Simulation summary

Crystal	Symmetry	Method	Result
DyHS	P6₃/mmc, no. 194	r²SCAN+rVV10	compression modulus 103 GPa
Ba₂Ta₅Nb₁₀O₃₂	P1, no. 1	r2SCAN	density 6.96 g/cm³; energy relative to competing phases -2 meV atom⁻¹; atomization energy per atom 7.03 eV per atom; density of states at the Fermi level 0.20 per eV per atom